DFT results

GGA-PBEsol run on Po (space group Pm-3m), (1 1 1) facet, 11.4 Å film finished: surface energy σ = 0.38 J/m²
PET-MAD-S 1.6 (machine-learned potential) run on ScRh4 (space group I4/m), (1 1 0) facet, 8.6 Å film finished: surface energy σ = 2.66 J/m²
r²SCAN run on NbW (space group Fd-3m), (1 1 1) facet, 11.1 Å film finished: surface energy σ = 3.10 J/m²
SevenNet-0 (machine-learned potential) run on Sn3Se4 (space group C2/m), (1 1 0) facet, 3.8 Å film finished: surface energy σ = 0.20 J/m²
PET-OMat-S (machine-learned potential) run on Hf3Ti2C2N3 (space group Imm2), (0 1 0) facet, 8.9 Å film finished: surface energy σ = 1.23 J/m²
HSE run on LaNi4Si2 (space group I4/mcm), (1 0 1) facet, 10.3 Å film (remark: doubtful: it includes the strain energy of another functional's geometry) finished: surface energy σ = 1.53 J/m²
HSE run on MgZnS2 (space group Pmn21), (100) surface, 11.7 Å film finished: surface energy σ = 0.48 J/m²
r²SCAN run on La4Zn2In (space group R-3m), (0001) facet, 8.4 Å film finished: surface energy σ = 0.73 J/m²